DFT results

Formula	Space group	Case	Method	Remark	Result
SiCl2F* → SiClF* + Cl* on the Mo/Si-terminated (110) surface of tetragonal MoSi2	-	-	r2SCAN+rVV10//rev-vdW-DF2	the same calculation in rev-vdW-DF2 missed its lab check	E_a from the adsorbed reactant 0.02 eV
bare h-La2O3(0001)	-	Cl atom (in ClH2Si; bonded to Si, and to La of the surface) of reacted SiH2Cl2 (split into ClH2Si (on La and O) and Cl (on La)), 0.83 nm⁻² coverage	r2SCAN ΔSCF on r2SCAN+rVV10 geometries	not checked against measurements; other products may be lower; a little less sure, as it converged slowly	Cl 2p3/2 binding energy shift relative to Cl bonded to Si in gas-phase SiH2Cl2 -2.10 eV; final-state contribution to the Cl 2p3/2 core-level shift relative to Cl bonded to Si in gas-phase SiH2Cl2 -1.29 eV
Ge(110), with one H on each top Ge atom, after replacing 0.7 H per nm² by Cl	-	1.36 nm² cell	r2SCAN+rVV10	-	avg. Bader partial charge, added Cl on 1 Ge -0.58 e; mean bonded Cl-Ge interatomic distance, added Cl attached to 1 Ge 2.206 Å
amorphous In-Zn-O with In:Zn = 1:2	-	Zn atom (bonded to 6 O; to 4 O without the defect; 3.80 Å from the defect) at interstitial H (charge -1; as a hydroxyl; nearest metals Zn at 2.3 Å, In at 2.4 Å, Zn at 2.5 Å, Zn at 2.6 Å and In at 3.1 Å)	HSE06 on r2SCAN geometries	such values missed their lab check; a learned potential made the glass; it may ionize in a larger cell; metals trap two of the electrons, and in HSE06 such forms are almost never as stable as charge +1; includes a lasting rearrangement of the glass	⁶⁷Zn NQCC (C_Q) -16.0 MHz
single S-for-Si substitution 2.6 Å under the mixed Si–Ti termination of Ti5Si3(0001)	-	-	rev-vdW-DF2	this method missed its lab check on pure metals	incorporation energy of S in place of Si (vs. gaseous H2S less H2 for S, crystalline Si for the removed atom) -0.92 eV
4H-carborundum	-	nitrogen-nitrogen pair (N(i)–N(i)), most favourable atomic arrangement for each defect charge	r²SCAN	not checked against measurements	relaxation volume for q = -2, E_F at the VBM 19.4 Å^3; defect relaxation volume in charge state -2 at E_F = E_CBM 18.7 Å^3; strain derivative of the defect formation energy, dE_f/dε, for biaxial tension in the (001) plane, q = -2, E_F at the VBM -391 meV/%; strain sensitivity of the defect formation energy under [100] uniaxial tensile stress, signed minimum over orientations (q = -2, Fermi level at VBM) -195 meV/%; maximum strain derivative of the defect formation energy over orientations, uniaxial tension along [100], charge state -2, Fermi level at the VBM -78 meV/%
amorphous In-Zn-O with In:Zn = 2:1	-	Zn atom (bonded to 4 O at 1.89 to 2.17 Å), quenched structure 7, no defects	LAK on r2SCAN geometries	such values missed their lab check; a learned potential made the glass; the sign means little, as η is near 1	⁶⁷Zn NQCC (C_Q) 28.2 MHz
BF3 on anatase TiO2(101) after fluorination to 5.2 terminal and 5.2 bridging F per nm²	-	undissociated, 0.86 molecules/nm²	r2SCAN+rVV10	-	distortion energy of the surface on adsorption 0.01 eV; adsorbate distortion energy 0.01 eV; interaction energy of the deformed adsorbate and surface -0.32 eV; nonlocal dispersion component of E_ads -0.15 eV; ΔZPVE upon adsorption 0.02 eV; maximum harmonic frequency of the adsorbate 1467 cm^-1
alpha-quartz GeO2	P3121	vacancy of O next to a vacancy of O, charge +2, atom: O with 3 Ge at 1.88 to 1.92 Å, 1.9 Å from the defect	r²SCAN	the vacancy's electrons may be shared out unevenly	QTAIM atomic charge of O in the ground state -1.28 e; Δq_Bader(O) relative to the pristine bulk -0.02 e
dissociation of adsorbed SiH2I2 into SiHI2* and H* on Si-terminated NiSi2(111) bearing 5.2 CH2CHCH2 per nm²	-	slab area 1.15 × 10⁻¹⁴ cm² per cell	harmonic transition-state theory on rev-vdW-DF2	this method missed its lab check on clean surfaces' barriers; the surface itself rearranges; the layer rearranges into a higher form than its reference, and a lower one may exist; the layer has a lower arrangement that the search missed; the search may have missed a lower arrangement of the layer; the barrier may be too low, as DFT didn't follow the whole path	log10 of the reverse reaction rate per site in s⁻¹ at unit coverages and 300 °C 5.0
C-type yttrium(III) oxide	-	oxygen-hydrogen pair (O(i)–H(i)), charge 0, spin 1/2, about C1 symmetry, nucleus: H with 1 O at 0.98 Å and 3 Y at 2.38 to 2.70 Å, part of the defect, 4.68 Å from the atom with the most spin	PBEsol on HSE06 geometries	this charge is never the stable one	isotropic ¹H HFCC a_iso 0.01 MHz; T(¹H) (A∥ = A_iso + 2T) 0.59 MHz; Voronoi atomic spin population ρ 0.000 electrons
gaseous Y(NH2)(NMe2)2⁺	-	doublet, cation of: amidobis(dimethylamido)yttrium	ωB97X-D3(BJ)	-	min. Hirshfeld spin pop., single NMe2 ligand 0.03; maximum integrated Hirshfeld spin density on one dimethylamino group 0.95
niobium(IV) carbide	Fm-3m, No. 225	indium-on-niobium substitution, chemical potentials bounded by the elemental phases or spontaneous vacancy formation, competing compounds not considered	optB86b-vdW on r2SCAN geometries	not checked against measurements	solution energy of In under Nb-rich conditions, relative to bulk In 3.95 eV; solution energy of In under C-rich conditions, relative to bulk In 3.83 eV
amorphous Ga-Zn oxide (Ga:Zn = 1:1)	-	O atom (bonded to 1 Ga and 2 Zn; 3.13 Å from the defect) at interstitial H (charge -1; as H on metal; nearest metals Zn at 1.7 Å, Zn at 1.7 Å, Ga at 2.6 Å, Ga at 3.0 Å and Zn at 3.4 Å)	r²SCAN	such values missed their lab check; a learned potential made the glass; the structure isn't a minimum in HSE06; usually not the lowest form at this charge	¹⁷O C_Q 4.39 MHz; η (EFG) 0.71
hydroxylated α-Al2O3(0001), with 15.3 bridging OH per nm²	-	reaction O-H* + SnMe(NMe2)3 → O-SnMe(NMe2)2* + HNMe2 (first ligand exchange), 1.37 nm² cell	rev-vdW-DF2//r2SCAN+rVV10	not checked against measurements; other bonds change too	overall reaction energy ΔE (isolated reactants → isolated products) -1.26 eV
ScAl2	Fd-3m, No. 227	free-standing (100) slab, 0.5 nm thick,, atomic layers: 5, termination: Al on both faces	PBEsol on rescaled r2SCAN geometries	not checked against measurements	per-atom excess energy E_exc vs. bulk (0 K, extra atoms vs. Al metal) 0.619 eV atom⁻¹; 0 K surface excess energy per nominal area with a metallic Al reservoir for off-stoichiometric atoms 1.40 J m-2
amorphous HfO2 with a surface fluorine density of 6.7 nm⁻²	-	Cl atom (in ClF; bonded to F) of reacted ClF3 (split into ClF2 (on Hf) and F (on Hf)), 0.84 nm⁻² coverage	r2SCAN ΔSCF on r2SCAN+rVV10 geometries	not checked against measurements; one small patch, and a learned potential made the glass; the surface is metastable, as it has a lower form; other products may be lower; less sure, as electrons probably drifted into a level that the hole pulls down	ΔBE(Cl 2p3/2) vs. gas-phase ClF3 (reference Cl bonded to 3 F) -6.53 eV; core-hole screening part of the Cl 2p3/2 CLS relative to Cl coordinated to 3 F in an isolated ClF3 molecule -1.94 eV
2×1 reconstruction of clean Si0.5Ge0.5(001)	-	band of the umbrella of CH3 bonded to Si (one mode per cell) at the reacting site after the step SiH3CH3(g) → SiH2CH3* + H* (at the two atoms of one dimer (bare Si and bare Si)), computational cell 2.5 nm² in area	rev-vdW-DF2	the product may have lower forms	ω_harm 1233 cm^-1
wolfram	Im-3m, No. 229	ordered alloy with Se substituting for 1 of 16 W atoms, neutral W15Se supercell, space group Pm-3m, uniaxial tension along [100], transverse stresses relaxed	r²SCAN	-	deformation energy ΔE at 15% strain in tension 251.7 meV atom⁻¹; deformation energy ΔE at 16.2% strain in tension 281.3 meV atom⁻¹; deformation energy ΔE at 17.5% strain in tension 309.6 meV atom⁻¹
Al(CH3)3 adsorbed on Al-terminated γ-TiAl(110) precovered with 3.7 CH3CH(CH3)O per nm²	-	slab area 1.37 × 10⁻¹⁴ cm² per cell	rev-vdW-DF2	this method missed its lab check on clean surfaces; an adsorbed state may be short-lived; it may split as it lands; the search may have missed a lower arrangement of the layer	energy of adsorption (negative = exothermic) -0.37 eV
vacancy-compensated La-doped Pca2₁ ZrO2, La on 6.25% of cation sites and vacancies on 1.56% of O sites	-	coherent with the (001) plane of the polar phase at 0% biaxial strain, in its own most stable orientation, one SQS supercell (Zr30La2O63)	r2SCAN+rVV10	-	average effective coordination number of La 6.6; mean bond length of lanthanum atoms 2.395 Å; average effective coordination number of Zr 6.6; mean bond length of zirconium atoms 2.144 Å; average effective coordination number of O 3.3; mean bond length of oxygen atoms 2.149 Å
bare CoSi2(111), ending in a Si-Co-Si trilayer	-	C atom (bonded to 3 H and Si; one of 3 alike) of intact adsorbed SiMe3(OH), coverage 0.91 per nm²	PBEsol ΔSCF on r2SCAN+rVV10 geometries	not checked against measurements; the hole is probably overscreened in this small cell	core-level C 1s binding-energy shift (relative to C bonded to 3 H and Si in gaseous SiMe3(OH), after adding the adsorbate-free surface's work function) -0.09 eV
cubic calcium difluoride	-	niobium-on-calcium substitution, Δμ_i = 0 for all elements, relative to the elemental phases	r2SCAN with HSE06 band edges	not checked against measurements	formation energy for E_F in the middle of the band gap 3.63 eV; defect charge state q (E_F at midgap) 1 e
gallium(III) arsenide	-	iron at an interstitial site, charge +2, spin 2, about C3v symmetry, nucleus: Ga with 4 As at 2.43 to 2.52 Å and 1 Fe at 3.00 Å, 3.0 Å from the atom with the most spin, mean of 3 alike	DD-PBE0 on HSE06 geometries	the isotropic part lacks core polarization	⁶⁹Ga isotropic hyperfine coupling 5.32 MHz; b(⁶⁹Ga) (axial hf term, A∥ = a + 2b) 0.19 MHz
gaseous NbCl5(thf)⁻	-	doublet, anion of: pentachloro(tetrahydrofuran)niobium	ωB97X-D3(BJ)	-	energy of zero-point vibrations 3.429 eV
α-quartz SiO2(10-10) with 7.6 vicinal silanols per nm²	-	band of the O-H stretch of hydrogen-bonded OH bonded to Si (3 modes per cell) at the reacting site before the step O-H* + HfCl4 → O-HfCl3* + HCl, 1.3 nm² cell	GGA-PBEsol	not checked against measurements	integrated IR absorption intensity per cell, polarised along the surface normal 2.4 km/mol
ZrO2:(Ca,Nb) in the polar Pca2₁ phase, on 6.25% and 12.5% of cation sites respectively	-	zero stress, single Zr26Nb4Ca2O64 SQS cell, homogeneous polarization switching with polar and spacer layers interchanged	r²SCAN	not checked against measurements	activation barrier for ferroelectric switching 35.4 meV per formula unit; relative energy of the reversed state (initial state = 0, dopants not redistributed) 5.2 meV per formula unit; P_sp (half the switching charge along c) 49.8 μC/cm2
c-indium sesquioxide	-	nitrogen at an interstitial site, charge +2, spin 1/2, about C1 symmetry, nucleus: In with 6 O at 2.10 to 2.27 Å, 2.85 Å from the atom with the most spin	r2SCAN on HSE06 geometries	the isotropic part lacks core polarization	¹¹⁵In isotropic hyperfine constant 81.2 MHz; ¹¹⁵In dipolar hyperfine coupling T (A∥ = A_iso + 2T) 2.86 MHz
dititanium nitride	P4_2/mnm, No. 136	Sc dissolved, chemical potentials bounded by the elemental phases or spontaneous vacancy formation, competing compounds not considered	RPBE on r2SCAN geometries	the same calculation in r2SCAN missed its lab check	equilibrium activation energy for diffusion by the Ti vacancy mechanism, relative to its most stable site (Ti-rich limit) 5.62 eV; equilibrium activation energy Q for diffusion via Ti vacancies in the N-rich limit, measured from its lowest-energy site 3.85 eV
RuAl(110) with a terrace F coverage of 1.0 nm⁻²	-	etch step *Ru + *F → RuF(g) (the Ru is an adatom, and takes F from the terrace), periodic surface cell, 1.00 nm² in area	RPBE//r2SCAN+rVV10	not checked against measurements; its electronic state is in doubt; r2SCAN+rVV10's magnetism here may be an artefact	E_act 0.09 eV; E_a,rev (from the adsorbed products) 0.63 eV
amorphous Ga-Zn-O with Ga:Zn = 1:2	-	O atom (neighbours Ga at 1.87 Å (which has 4 O), Ga at 1.91 Å (4 O), Ga at 2.01 Å (5 O), Zn at 2.37 Å (4 O); 2.94 Å from the defect) at an O vacancy (charge 0; the missing O was bonded to 1 Ga and 2 Zn; nearest metals Ga at 1.5 Å, Zn at 1.5 Å, Zn at 1.9 Å, Ga at 3.0 Å and Zn at 3.3 Å), broadened by 1 eV, energy scale aligned to the experimental peak of ZnO	r2SCAN with a full core hole	not checked against measurements; a learned potential made the glass	O K-edge σ_abs at peak 1 of 3 1.43 Mb; O K-edge absorption cross section at the 2nd of 3 peaks 0.84 Mb; O K-edge XANES intensity at the top of peak 3 of 3 (as a cross section) 0.53 Mb
one Nb atom on free-standing monolayer 1H-MoTe2 with one Te vacancy in the upper face	-	at the transition state for passing through	r2SCAN+rVV10	the top is a crossing of two electronic states	sheet deformation energy 1.03 eV